First-principles data

formula  space group  system  method  remark  result
Hf2NbAlC4  Pmmm  -  optPBE-vdW  -  average DOS within approximately ±0.2 eV of the Fermi level 0.144 states/eV per atom
VRhZn  P4/nmm  -1% biaxial strain in the (001) plane  PBEsol  doubtful: the average over energy may be far from the value at the Fermi level itself, and can even change the other way  average DOS within approximately ±0.2 eV of the Fermi level 0.648 states/eV per atom
TaSi2CGe2  Imm2  -  BEEF-vdW  -  average DOS within approximately ±0.2 eV of the Fermi level 0.328 states/eV per atom
Al2GaZn2  I4/mmm  -  LDA  -  average DOS within approximately ±0.2 eV of the Fermi level 0.296 states/eV per atom
Ga4PBiSb2  Pmm2  -  PBEsol  -  average DOS within approximately ±0.2 eV of the Fermi level 0.039 states/eV per atom; Hill-averaged shear modulus GH 31.23 GPa; aggregate Young's modulus Y (VRH) 78.60 GPa; Poisson's ratio from the Hill-averaged bulk and shear moduli 0.258; aggregate compressional wave velocity VP 4.034 km s⁻¹; shear sound speed (polycrystalline) 2.303 km s⁻¹
Sc2PBi  P63/mmc  ε_biax = +1% in the (11-20) plane  HSE06  -  average DOS within approximately ±0.2 eV of the Fermi level 0.289 states/eV per atom; strain-induced change in total energy 1.938 meV per atom; average in-plane stress (tensile positive) 1.308 GPa
SrSi2  P63mc  on the lattice of BaSi2  HISS+SOC  -  average DOS within approximately ±0.2 eV of the Fermi level 0.092 states/eV per atom
V3Mo5  P4/mmm  at 16 GPa  HSE12s+SOC  doubtful: the average over energy may be far from the value at the Fermi level itself, and can even change the other way  average DOS within approximately ±0.2 eV of the Fermi level 0.444 states/eV per atom
anti-CdI2-type dititanium oxide  P-3m1  -  r2SCAN  -  average DOS within approximately ±0.2 eV of the Fermi level 0.323 states/eV per atom; Fermi velocity averaged over the Fermi surface 4.237 10⁵ m/s; Hill-averaged shear modulus GH 120.5 GPa; aggregate Young's modulus Y (VRH) 300.5 GPa; elastic tensor component C11 362.5 GPa; elastic tensor component C12 99.04 GPa
RuCoAl2  Cmmm  -  LDA  -  average DOS within approximately ±0.2 eV of the Fermi level 0.630 states/eV per atom
L21 InNi2Ti  -  -  PBEsol  -  average DOS within approximately ±0.2 eV of the Fermi level 0.867 states/eV per atom; Fermi velocity averaged over the Fermi surface 2.768 10⁵ m/s; Hill-averaged shear modulus GH 51.12 GPa; aggregate Young's modulus Y (VRH) 139.1 GPa; elastic tensor component C11 205.1 GPa; elastic tensor component C12 146.6 GPa
NiMoTi2  P4/mmm  -  HSE06  -  average DOS within approximately ±0.2 eV of the Fermi level 0.666 states/eV per atom; Fermi velocity averaged over the Fermi surface 4.017 10⁵ m/s